Computed values

Within r2SCAN-D4/SMD//B3LYP-D4 with no outer waters and a literature proton hydration energy, the aqueous equilibrium [WO(C2O4)(OH)2(H2O)] ⇌ [WO2(C2O4)(OH)(H2O)]⁻ + H⁺ (ligand, in any protonation state: oxalate) (remark: the same calculation in ωB97M-V/SMD missed its lab check; the method's mean absolute error on like measurements is 4.0 log units) is found to have an acidity constant pK_a at 25 °C of -4.2.
Within r2SCAN with a full core hole, an O atom (neighbours Zn at 1.96 Å (which has 4 O), In at 2.07 Å (5 O), In at 2.08 Å (5 O)) in In-Ga-Zn oxide (amorphous, 1:1:4 metal atomic ratio) (sample 4, generated by quenching, no defect introduced, smeared by 1 eV, energy axis anchored to the peak position measured for ZnO) (remark: such values missed their lab check; a learned potential made the glass) is found to have an onset energy of the oxygen K-edge NEXAFS spectrum at the 0.25 Mb level of 531.26 eV, an E_centroid (O K-edge XAS, 528–548 eV) of 538.11 eV, an O K-edge NEXAFS peak position (1st of 4) of 532.8 eV, a hν at the 2nd of 4 O K-edge absorption maxima of 534.9 eV, an O K-edge XAS peak energy E_peak (3rd of 4) of 539.6 eV and a photon energy of the 4th of 4 absorption maxima at the oxygen K edge of 544.2 eV.
S_O in alpha-tellurium(IV) oxide was studied in r2SCAN with HSE06 band edges (remark: a further charge may be stable), where its highest thermodynamically stable charge state equals 4 e and its lowest stable charge state q equals -2 e.
Within HSE, interstitial H near the interface of SiO2 on the polar faces of 4H-SiC (1.0 Å into the 4H-SiC from interface 1, the Si face, (0001), of 4H-SiC against SiO2, bonded to 1 C + 1 Si at charge +1, bonded to 3 Si at charge -1) (remark: one site in one model; its depth differs with its charge; this method missed its lab check) is found to have a defect effective U parameter centered on charge state 0 of -1.24 eV.
An added O atom (bonded to 2 Ti at 1.99 to 2.00 Å and 2 Zr at 2.20 to 2.67 Å; 1.9 Å into the amorphous ZrO2 from the electrode's outer plane) at interstitial O (1.9 Å into the amorphous ZrO2 from the electrode's outer plane) in a stack of amorphous ZrO2 sandwiched between TiN(001) electrodes with 5.2 additional O atoms/nm² was studied in LAK ΔSCF on r2SCAN geometries (remark: atoms' shifts narrowly missed their lab check; one small model of the interface; includes a wider rearrangement of the stack; the shift's zero is unsure by a few tenths of an eV), where its ΔBE(O 1s) vs. the defect-free a-ZrO2 average at 3–5.5 Å from the metal equals -0.38 eV.
EtOH adsorbed on amorphous Si3N4 with 4.3 NH2 and 4.3 NH per nm² (molecular adsorption, coverage 0.86 nm⁻²) was studied in r2SCAN+rVV10 (remark: not checked against measurements; one small patch, and a learned potential made the glass; the surface is metastable, as it has a lower form), where its E_ads (negative for stable adsorption) equals -0.84 eV.
Within r2SCAN (VASP), substitutional Sb on the P site at the (111) intrinsic stacking fault in cubic indium monophosphide (space group F-43m, #216) (q = 0, with respect to the same defect in the bulk) (remark: not checked against measurements) is found to have a relative defect energy ΔE at a hexagonal (h) site 0.4 Å from the fault mid-plane towards the anion-polar face of -0.005 eV, a segregation energy in a hexagonally stacked layer 3.0 Å from the fault centre towards the cation face of -0.004 eV, a relative energy of the site in a cubic-stacked layer 3.9 Å from the fault centre towards the anion-terminated face of -0.001 eV and a relative energy of the site in a cubic-stacked layer 10.7 Å from the fault centre towards the anion-terminated face of 0.000 eV.
Within r2SCAN+rVV10//rev-vdW-DF2, the reaction Ti(N(CH3)2)4(g) + 3 Al(CH3)3(g) → Al3Ti(s) + 4 CH3NCH2(g) + 5/2 C2H6(g) + 4 CH4(g) (remark: this method missed its lab check, putting depositions too far uphill) is found to have an E_elec(products) − E_elec(reactants) of 0.99 eV, a Gibbs free energy change at 200 °C for gaseous reactants and products each at 1 bar of -2.40 eV, a Gibbs free energy change at 300 °C for gaseous reactants and products each at 1 bar of -3.08 eV and a Gibbs free energy change at 400 °C for gaseous reactants and products each at 1 bar of -3.73 eV.
titanium substituted for silicon at the (110) twin boundary in MnP-structured NiSi (1 solute atom per 0.68 nm²) was studied in RPBE (remark: not checked against measurements; the fracture surfaces are metastable), where its solute-induced change in the work of separation per solute atom in the Rice-Wang model, solute staying where cleavage leaves it (negative = embrittling) equals 0.54 eV.
CaPtSb (space group Pnma) (r2SCAN structure, axes b < a < c) was studied in LAK + Boltzmann transport with a constant mean free path (remark: the same calculation in r2SCAN missed its lab check; a component's sign depends on the scattering that is assumed; so anisotropic that a polycrystal's value can lie far from the mean), where its normal Hall coefficient at 295 K (low field along a, negative for n-type conduction) equals 5.80 ×10⁻¹⁰ m³/C, its ordinary R_H (B ∥ b, B → 0, 295 K) equals -2.56 ×10⁻¹⁰ m³/C, its R_H (ordinary, B → 0, B ∥ c, T = 295 K, negative if electron-like) equals 3.58 ×10⁻¹⁰ m³/C and its direction-averaged ordinary low-field Hall coefficient R_H at 295 K (negative for electrons) equals 2.27 ×10⁻¹⁰ m³/C.
Within r2SCAN+rVV10, one Zn atom on defect-free freestanding single-layer 1T-ZrS2 (at the saddle point for penetration through the sheet) (remark: the spin state depends on the k-mesh) is found to have a Hirshfeld atomic spin moment, Zn of 0.05 μ_B and a total spin magnetic moment of 2 μ_B.
Within r2SCAN+rVV10, EtCOOH adsorbed on bare anatase TiO2(101) (molecular adsorption, coverage 0.86 nm⁻²) is found to have an adsorption-induced deformation energy of the surface of 0.40 eV, a deformation energy of the adsorbate of 0.22 eV, an E_int between the deformed adsorbate and surface of -2.08 eV and a nonlocal dispersion contribution to the adsorption energy of -0.34 eV.
InAs (F-43m) at a substitutional S doping level of 6.6×10²⁰ cm⁻³ (As-site dopant fraction x = 3.7%) (neutral dopant in a periodic supercell, lattice parameters fixed at undoped r2SCAN+rVV10 values, -43m site symmetry) was studied in r²SCAN (remark: not checked against measurements), where its average S nearest-neighbor distance equals 2.658 Å, its S offset from the regular lattice position equals 0.00 Å and its mean nearest-neighbour distance at the substitution site in the pristine host equals 2.634 Å.
Within HSE06 on r2SCAN geometries, ZnO:Nb (P63mc, [Nb] = 1.2×10²¹ cm⁻³, 2.78% of Zn sites) (periodic array of neutral dopants, at the undoped r2SCAN lattice, site symmetry m, no spin-orbit coupling) (remark: not checked against measurements; another form is close in energy, and other methods may prefer it) is found to have an ε_F − ε_c for the undoped host with a jellium background at matched electron concentration of 1.214 eV.
Within optB88-vdW//rev-vdW-DF2, the reaction TiCpCl3* + SiCl3* → TiCpCl2* + SiCl4* on Si-terminated TiSi(210) (axes b < c < a) (remark: the same calculation in rev-vdW-DF2 missed its lab check; the top lies below the separated reactants or products) is found to have an activation energy E_a (reference: reactants adsorbed separately) of 1.06 eV.
the dissociation of adsorbed MoOCl4 into adsorbed MoOCl3 and Cl on Cl-precovered Mo(110) (8.0 Cl atoms per nm²) (lateral cell area: 1.12 nm²) was studied in optB88-vdW//rev-vdW-DF2 (remark: the same calculation in rev-vdW-DF2 missed its lab check on clean surfaces' barriers; the layer rearranges into a higher form than its reference, and a lower one may exist; any barrier to entering the layer is left out; only an estimate, as no saddle converged), where its transition-state energy relative to the gas-phase reactant equals -1.16 eV.